First-principles data

Calculations on the band of the Si-O stretch of OH bonded to Si (the lower in wavenumber of 2 such; one mode per cell) at the reacting site after the step Zn-O-H* + Hf(NMe2)4 → Zn-O-Hf(NMe2)3* + HNMe2 (earlier: ZnMe2 binds at O-H and loses Me as CH4, then H2O replaces the grafted group's Me with OH, releasing CH4) on (101)-oriented alpha-cristobalite SiO2 with 4.9 Q3 Si-OH surface sites per nm² (cell area 1.6 nm²) with DFT (PBEsol) (remark: the product may have lower forms) yield an avg. bond length (stretching bonds) of 1.639 angstrom.
Calculations on the band of the Ge-N stretch of N bonded to two C and Ge (mixed with the motion of the slab's own bonds; the lower in wavenumber of 2 such; one mode per cell) at the reacting site after the step Ge-H* + Hf(NEtMe)4 → Ge-NEtMe* + HfH(NEtMe)3 on Ge(100)-(2×1), with one H on each dimer atom (1.3 nm² cell) with r2SCAN+rVV10 (remark: the product may have lower forms) yield an avg. bond length (stretching bonds) of 1.860 angstrom, a bond-projected interatomic force constant in Cartesian coordinates of 14.8 eV/Å² and a fraction of the band's vibrational character from the assigned motion of 38 %.
With rev-vdW-DF2, we obtain for the band of the antisymmetric Si-C stretch of CH3 bonded to Ru and Si (one mode per cell) at the reacting site before the step SiMe3* → SiMe2* + Me* (earlier: SiMe3(NMe2) dissociates at its bond to NMe2) on clean Ru(0001) (cell area 1.0 nm²) an avg. bond length (stretching bonds) of 1.937 angstrom.
Calculations on the band of the Si-H stretch of SiH bonded to three Si (5 modes per cell) at the reacting site before the step Si-H* + Ir(acac)3 → Si-Ir(acac)2* + Hacac on Si(100)-(2×1):H with one H bonded to each Si of every dimer (cell area 1.2 nm²) with r2SCAN+rVV10 yield an avg. bond length (stretching bonds) of 1.493 angstrom and a bond-projected interatomic force constant in Cartesian coordinates of 16.1 eV/Å².
With DFT (PBEsol), we obtain for the band of the antisymmetric W-Cl stretch of Cl bonded to Mo and W (one mode per cell) at the reacting site before the step WCl4* → WCl3* + Cl* (earlier: WCl5 dissociates at its bond to Cl) on clean Mo(110) (cell area 1.1 nm²) an avg. bond length (stretching bonds) of 2.378 angstrom.
With DFT (PBEsol), we obtain for the band of the C-C stretch of CH3 bonded to C (mixed with the Si-N stretch of NH bonded to Hf and Si; N-C stretch of CH2 bonded to C and N; the lower in wavenumber of 2 such; one mode per cell) at the reacting site before the step N-Hf(NH2)(NEtMe)2* + NH3 → N-Hf(NH2)2(NEtMe)* + HNEtMe (earlier: Hf(NEtMe)4 binds at N-H and loses NEtMe as HNEtMe, then NH3 replaces the grafted group's NEtMe with NH2, releasing HNEtMe) on β-Si3N4(0001) with 6.0 NH2 and 6.0 NH per nm² (1.5 nm² cell) an avg. bond length (stretching bonds) of 1.527 angstrom.
With DFT (PBEsol), we obtain for the band of the symmetric Al-F stretch of F bonded to two Al (mixed with the skeletal bend at Al bonded to three F and three O; one mode per cell) on fluorinated α-Al2O3(0001), with 15.3 bridging F per nm² (1.4 nm² cell) an avg. bond length (stretching bonds) of 1.788 angstrom.
Calculations on the band of the Pt-C stretch of CH3 bonded to Pt (2 modes per cell) at the reacting site after the step Pt(MeCp)Me3 → C9H15Pt* + H* (Pt(MeCp)Me3 dissociates at a C-H bond of the ring's methyl) on p(2×2)-O on Ir(111) at a quarter monolayer in fcc hollows (cell area 1.0 nm²) with r2SCAN+rVV10 (remark: the product may have lower forms) yield an avg. bond length (stretching bonds) of 2.049 angstrom, a bond-projected interatomic force constant in Cartesian coordinates of 10.8 eV/Å² and a fraction of the band's vibrational character from the assigned motion of 71 %.
With rev-vdW-DF2, we obtain for the band of the O-H stretch of weakly hydrogen-bonded OH bonded to two Zn (one mode per cell) at the reacting site after the step O-H* + SiH3(NiPr2) → O-SiH3* + HNiPr2 on amorphous InGaZnO4 slab bearing 6.9 OH per square nanometer of surface (cell area 1.2 nm²) (remark: one small patch, and a learned potential made the glass; the product may have lower forms) an avg. bond length (stretching bonds) of 0.983 angstrom.
With rev-vdW-DF2, we obtain for the band of the N-H stretch of weakly hydrogen-bonded NH bonded to three Al (the higher in wavenumber of 2 such; one mode per cell) at the reacting site after the step O-H* + MoO2Cl2 → O-MoO2Cl* + HCl on AlN(10-10) surface with each top-layer Al capped by one OH and each top-layer N by one H (cell area 0.9 nm²) (remark: the product may have lower forms) an avg. bond length (stretching bonds) of 1.034 angstrom.
With rev-vdW-DF2, we obtain for the band of the Mo-Cl stretch of Cl bonded to Mo (one mode per cell) at the reacting site after the step MoO2Cl2 → MoO2Cl* + Cl* on clean W(110) (cell area 1.1 nm²) (remark: the product may have lower forms) an avg. bond length (stretching bonds) of 2.295 angstrom.
Calculations on the band of the symmetric C-H stretch of CH3 bonded to C (mixed with the symmetric C-H stretch of CH2 bonded to two C; one mode per cell) at the reacting site after the step O-H* + Si(nPr)Cl3 → O-Si(nPr)Cl2* + HCl on (-111) facet of monoclinic HfO2 hydroxylated to 2.3 terminal and 2.3 bridging OH sites per nm² (cell area 1.3 nm²) with rev-vdW-DF2 (remark: the product may have lower forms) yield an avg. bond length (stretching bonds) of 1.102 angstrom.